First-principles data

We ran HSE06 with spin-orbit coupling where it matters, at 300 K on scheelite-type YAsO₄ (I4₁/a, no. 88) and found that its n-type DOS effective mass md* at the HSE06 level is 0.48 mₑ.
When Zn₇MgO₈ (P3m1, no. 156) is calculated with HSE06 with spin-orbit coupling where it matters, at 300 K, the n-type DOS effective mass md* at the HSE06 level is 0.27 mₑ.